DFT results

With PBE, we obtain for rubidium cadmium trifluoride (RbCdF3) (Pm-3m) (-0.75% isotropic strain within the (110) plane) a density of 4.672 g/cc, a mean nearest-neighbour distance of 2.426 angstrom, a minimum first-shell coordination distance d_min of Cd of 2.234 angstrom, a longest Cd–X distance (X = first-shell neighbor) of 2.251 angstrom and a (110) out-of-plane strain of 0.733 %. When unstrained RbCdF3 (perovskite (cubic), Pm-3m) is measured, the density is 4.971 g/cm³ (298 K, X-ray).